First-principles data

compound & space group & functional & PBEsol band gap excluding f states (at the Hubbard-I valence) [eV] \\
\hline
Ni8Mg2NpY & R3m, no. 160 & DFT-PBEsol & 0.0 \\